r2SCAN+rVV10 gives defect chalcopyrite cadmium gallium selenide a specific heat at constant volume at 298 K of 0.291 J/(g K).
r2SCAN meta-GGA predicts that zinc indate (ZnIn<sub>2</sub>O<sub>4</sub>) (space group Pnma, orthorhombic) has an RMS atomic displacement (Zn, a axis, 298 K) of 0.076 angstrom, an rms displacement of Zn along the b axis at 298 K of 0.122 angstrom, a √⟨u_c²⟩ of Zn at 298 K of 0.094 angstrom, an RMS atomic displacement (In, a axis, 298 K) of 0.072 angstrom, an rms displacement of In along the b axis at 298 K of 0.069 angstrom and a √⟨u_c²⟩ of In at 298 K of 0.082 angstrom.